Compound; Space group; Method; Remark; Result
KScRu2O6; P4/mmm; GGA-PBEsol; -; calculated electronic band gap 0.0 eV
Rb₂NbBr₂I₄; I4/mmm; vdW-DF3-opt2; -; N(E) within ~0.2 eV of EF 0.942 states/eV per atom
Sc5PdGa4; P4/mmm; vdW-DF2; -; N(E) within ~0.2 eV of EF 0.534 states/eV per atom
W₃SSe₅; Cm; EV93; doubtful; effective mass of electrons 0.57 m_0